{"formula": "3C-SiC", "case": "Fe atom occupying a Si lattice site, 3C polytype, charge +1, spin 1/2, about D2d symmetry, nucleus: Fe with 4 C at 1.89 to 1.90 Å, part of the defect and with the most spin", "xc": "HSE06", "remark": "transition-metal guests' couplings missed their lab check; the ground state is unsure; may be spin-contaminated; the orbital term is left out, and may be large", "smallest-magnitude eigenvalue of the iron-57 hyperfine A-tensor [MHz]": -27.6, "principal component of the ⁵⁷Fe hyperfine tensor (second largest in magnitude) [MHz]": -27.6, "largest-magnitude principal value of the ⁵⁷Fe hyperfine tensor [MHz]": 36.8, "core contribution to A_iso(⁵⁷Fe) [MHz]": -58.1}